First-principles data

Formula  Space group  Functional  Result
Ba3MoO6  Fm-3m  r2SCAN  computed direct band gap 2.50 eV
ordered ZnTe0.75Se0.25  No. 160  r2SCAN  computed direct band gap 1.14 eV
Gd3CuO6  P-1  HSE06  computed direct band gap 2.50 eV; computed band gap with SOC 2.15 eV
CuZn3InS5  P1  HSE06  computed direct band gap 2.22 eV
MgMoO4·H2O  P-1  HSE06  computed direct band gap 5.81 eV
Mg2SnSiN4  I-4  HSE06  computed direct band gap 3.73 eV
GeSi7  R3m  HSE06  computed direct band gap 1.99 eV; volumetric mass density 2.74 g cm⁻³; decomposition energy ΔEd (compound minus competing phases) 7 meV per atom
ordered MgSe0.5S0.5  No. 33  HSE06  computed direct band gap 4.00 eV; computed band gap with SOC 3.94 eV; volumetric mass density 2.71 g cm⁻³; decomposition energy ΔEd (compound minus competing phases) 10 meV per atom